Calculated properties

At the MACE-MPA-0 (machine-learned potential) level, Ca2Cu2AsSb (P-6m2) shows a volume of 22.0 Å³ per atom. At the PET-OMat-S+D3(BJ) (machine-learned potential) level, HfW<sub>2</sub>O<sub>8</sub> (No. 164) shows a volume of 17.0 Å³ per atom. At the HSE06 hybrid DFT level, Hf<sub>2</sub>PtPd (No. 38) shows a volume of 18.6 Å³ per atom. At the PET-MAD-S 1.6 (machine-learned potential) level, Ta5Al (Cmmm) shows a volume of 17.6 Å³ per atom. According to DFT-LDA, Cs<sub>2</sub>Sn<sub>2</sub>Br<sub>2</sub>Cl<sub>3</sub>I (No. 38) has a volume of 35.0 Å³ per atom. At the HSEsol level, TiMoN (P4/nmm) shows a volume of 11.4 Å³ per atom. According to r2SCAN meta-GGA, SrCa<sub>2</sub>NAs (No. 123) has a volume of 23.0 Å³ per atom. According to HSE06 hybrid DFT, CaBi<sub>2</sub>HfO<sub>6</sub> (No. 146) (-2.4% isotropic strain within the (0001) plane) has a volume of 14.7 Å³ per atom.